Ni5Pt3Pd6Al2 (C2) by EAM (force field) -> bulk modulus K 184 GPa
ordered GaP0.375As0.25Sb0.375 (P3m1), neutral Sb on the P site (site 3 of 3), 48-atom cell, chemical potentials of the pure elements by HSE (remark: doubtful: it includes the strain energy of another functional's geometry) -> E_f 0.4 eV